We ran r²SCAN on ZnAuAg4 (No. 38) and found that its partial DOS of Ag 4d states at E_F per eV and Ag atom is 0.042, its partial DOS of Au 5d states at E_F per eV and Au atom is 0.070 and its partial DOS of Zn 3d states at E_F per eV and Zn atom is 0.005.
We ran r²SCAN on Ba3Sb2O7 (No. 139) (remark: metallic, and in good metals electrons carry most of the heat) and found that its B/G ratio is 2.02, its longitudinal speed of sound is 5.39 km s⁻¹, its speed of sound (transverse waves) is 2.94 km s⁻¹, its mean acoustic wave velocity is 3.28 km s⁻¹, its characteristic Debye temperature Θ is 384 K and its minimum lattice thermal conductivity is 0.97 W/(m K).
When YLa4P5 (No. 87) is calculated with r2SCAN+rVV10, the bare plasma frequency ω_pl is 0.44 eV, the rms Fermi velocity ⟨v_F²⟩^(1/2) is 2.94 ×10⁵ m/s and the ρ·λ is 812 ×10⁻¹⁶ Ω m².
We ran r²SCAN on Ag5LaF8 (No. 119) and found that its electron mass m* in the basal (ab) plane is 0.63 m₀ and its effective electron mass in the c direction is 0.47 m₀.